{"compound": "vacant Si site near the interface of SiO2 on 4H-SiC(1-100)", "system": "in 4H-SiC, 1.9 Å from interface 1, site coordinated by 4 C", "method": "TASK", "remark": "one site in one model; shallow levels aren't counted; the defect moves or rebonds away from this site; its rebonding leaves an atom further out short of a bond; a broken-symmetry spin state", "q(E_F = E_VBM), 4H-SiC [e]": 2, "thermodynamically stable charge state with the Fermi level at the 4H-SiC CBM [e]": -3}
{"compound": "gaseous Rh(CH3)2F4", "method": "ωB97X-D3(BJ)", "electric dipole moment [D]": 1.29}
{"compound": "amorphous mixed oxide of indium, gallium and zinc in the atomic proportions 3:2:1", "system": "O atom (bonded to 1 In, 1 Ga and 1 Zn; 3.02 Å from the defect) at an O vacancy holding one H (charge -1; as H on metal; the missing O was bonded to 2 In, 1 Ga and 1 Zn; nearest metals Ga at 1.6 Å, In at 2.1 Å, In at 2.2 Å, Zn at 2.9 Å and Zn at 3.0 Å)", "method": "r2SCAN", "remark": "not checked against measurements; a learned potential made the glass; it may ionize in a larger cell; metals trap two of the electrons, and in HSE06 such forms are almost never as stable as charge +1; without the cell's charged background, about 0.2 eV higher per unit of positive charge; with the core hole its sign may differ", "ΔE_B(O 1s, initial state) with respect to the pristine-film O average [eV]": -0.35, "O 1s BE shift (initial state only, same atom, defective minus pristine) [eV]": -0.43}
{"compound": "hydroxylated monoclinic HfO2(-111) slab carrying 2.3 bridging and 2.3 terminal OH groups per square nanometer", "system": "band of the symmetric Hf-O stretch of OH bonded to two Hf (2 modes per cell) at the reacting site before the step O-H* + O-Hf(OH)3* → (O)2Hf(OH)2* + H2O (earlier: HfCl4 binds at O-H and loses Cl as HCl, then H2O replaces the grafted group's Cl with OH, releasing HCl (three times)), cell area 1.3 nm²", "method": "r2SCAN+rVV10", "remark": "such values missed their lab check in r2SCAN+rVV10; less sure, as it couples to atoms that were held", "lower end of the band's harmonic frequency range [1/cm]": 488, "position of the band's highest-lying mode in the harmonic approximation [1/cm]": 499}
{"compound": "gaseous BCl2(dmp)", "system": "name: dichloro(3-dimethylaminopropyl)borane", "method": "CCSD(T)//ωB97X-D3(BJ)", "remark": "not checked against measurements", "vertical ionization energy [eV]": 9.81, "IP_ad [eV]": 8.86}
{"compound": "intermediate of the gas-phase ligand exchange In(CH3)3 + Al(N(CH3)2)3 → In(N(CH3)2)(CH3)2 + Al(N(CH3)2)2(CH3)", "system": "in the singlet state, with the new bonds and those yet to be cleaved", "method": "r2SCAN-D4//ωB97X-D3(BJ)", "remark": "not checked against measurements", "H(298 K) − ΣH(free reactants, 298 K) [kJ mol⁻¹]": -103.4}
{"compound": "elementary step AlHI2* → AlI2* + H* on D0₂₃-type ZrAl3(110) with Al termination", "method": "harmonic transition-state theory on RPBE//rev-vdW-DF2", "log₁₀ of the forward rate constant k_f (s⁻¹) at 200 °C": 10.5, "log₁₀ of the forward rate constant k_f (s⁻¹) at 300 °C": 11.1, "log₁₀ of the forward rate constant k_f (s⁻¹) at 400 °C": 11.4, "log10 of the site-normalized backward rate constant in s⁻¹ at unit coverages, 300 °C": 11.6, "log10 of the reaction probability per incident gas molecule at 300 °C": 0.0}
{"compound": "W-substituted α-Ga2O3 (R-3c) ([W] = 1.3×10²¹ cm⁻³, 3.12% of Ga sites)", "system": "neutral-dopant supercell, cell held at the pristine r2SCAN lattice, point symmetry 3 at the site, spin-orbit coupling omitted", "method": "TASK on r2SCAN geometries", "remark": "not checked against measurements; one dopant per cell can't show mixed charge states", "number of delocalized host-band carriers per dopant atom": 0.00}